DFT-PBEsol predicts that Mg randomly substituted for Al in copper dialuminide (space group I4/mcm) (11.9 per 100 lattice sites, or 18% of the Al sites) has a density of 4.33 g/cm³ and a volume change from the perfect crystal with as many sites (uncertain by 0.5 points or more) of 3.0 %.
DFT-r2SCAN gives amorphous ZrB2 (remark: not checked against measurements; a learned potential made the glass) a density of 5.58 g/cm³ and a rough bulk modulus of 190 GPa.
r2SCAN+rVV10 predicts that Ca+Ta co-substituted HfO$_2$ with the tetragonal P42/nmc structure (cation-site fractions: 6.25% Ca, 12.5% Ta) (stress-free, one quasi-random Hf26Ta4Ca2O64 cell) (remark: the tetragonal cell is distorted, and is tetragonal only on average) has a density of 9.944 g/cm³ and an effective polar phonon frequency of 221 cm-1.
DFT-PBEsol gives I randomly substituted for Ir in iridium (space group Fm$\bar{3}$m) (2.9 per 100 lattice sites) a density of 22.1 g/cm³ and a volume change from the perfect crystal with as many sites (uncertain by 0.5 points or more) of 1.6 %.
r2SCAN+rVV10 predicts that polar orthorhombic (Pca21) HfO2 with Tb on 18.8% of the cation sites and compensating vacancies on 4.69% of the O sites (stress-free, one quasi-random Hf26Tb6O61 cell) (remark: the polar phase is strongly distorted) has a density of 9.978 g/cm³ and an effective polar phonon frequency of 270 cm-1.
r2SCAN+rVV10 predicts that HfO$_2$:La (monoclinic P21/c, 6.25 cat.% La, compensating V_O at 1.56% of O sites, dopants sequentially filling adjacent cation planes ⊥ polar-phase c axis) (stress-free, Hf30La2O63 cell) has a density of 9.881 g/cm³ and an effective polar phonon frequency of 334 cm-1.
r2SCAN+rVV10 predicts that tetragonal (P42/nmc) ZrO$_2$:Al with Al at a cation-site fraction of 12.5% and compensating V_O at an O-site fraction of 3.12% (clamped to the polar phase's (001) plane at -2% biaxial strain, in its own lowest orientation, one quasi-random Zr28Al4O62 cell) (remark: the tetragonal cell is distorted, and is tetragonal only on average) has a density of 5.833 g/cm³ and an effective polar phonon frequency of 296 cm-1.